Q: What does HSE06 give for iridium substituting for aluminum in tetragonal GaAlSb2 (space group #115) (ordered compound, μi set to the pure elements) (remark: a lower state may be missing; a hybrid suits this metal reservoir poorly; not checked against measurements)?
A: The defect formation energy with EF halfway between the VBM and CBM is 2.10 eV, the most stable charge state with the Fermi level at midgap is 0.00 e, the ΔEf(q = +1) with the Fermi energy at the VBM is 1.78 eV and the ΔEf(q = 0) with the Fermi energy at the VBM is 2.10 eV.

Q: What does HSE06 give for As on Zn's site in Zn4SeS3 (space group P-43m) (an ordered alloy, with the pure elements as reservoirs) (remark: not checked against measurements)?
A: The defect formation energy with EF halfway between the VBM and CBM is 3.48 eV, the most stable charge state with the Fermi level at midgap is 1 e, the ΔEf(q = +3) with the Fermi energy at the VBM is 1.65 eV, the ΔEf(q = +2) with the Fermi energy at the VBM is 1.71 eV, the ΔEf(q = +1) with the Fermi energy at the VBM is 1.97 eV and the ΔEf(q = 0) with the Fermi energy at the VBM is 3.85 eV.